Simulation summary

- Ba2SrPbSe4 (space group P2/m), (001) plane strained biaxially by +1.5%: r2SCAN (remark: without LO-TO splitting) highest optical phonon frequency at Γ 140 cm⁻¹
- AgAu2TeSe3I (space group Cm), under uniaxial strain of +1.5% in the [001] direction: r2SCAN (remark: without LO-TO splitting) highest optical phonon frequency at Γ 220 cm⁻¹
- WB2 (space group R-3m): HSE06 (remark: without LO-TO splitting) highest optical phonon frequency at Γ 929 cm⁻¹
- Y2ZnTiO6 (space group R-3): PBEsol (remark: without LO-TO splitting) highest optical phonon frequency at Γ 713 cm⁻¹
- ordered PbCdS1.5Te0.5 (space group Cm), +1.6% strain along the [010] axis, no transverse cell relaxation: PET-MAD-S 1.6 (machine-learned potential) (remark: without LO-TO splitting) highest optical phonon frequency at Γ 232 cm⁻¹
- CoNi2Al (space group R-3m), on the lattice of CoNi2Cu: PET-OMat-S (machine-learned potential) (remark: without LO-TO splitting) highest optical phonon frequency at Γ 350 cm⁻¹
- ScPO4 (space group Cmmm): r2SCAN (remark: without LO-TO splitting) highest optical phonon frequency at Γ 882 cm⁻¹
- IrCo7 (space group Fm-3m): PET-OMat-S (machine-learned potential) (remark: without LO-TO splitting) highest optical phonon frequency at Γ 255 cm⁻¹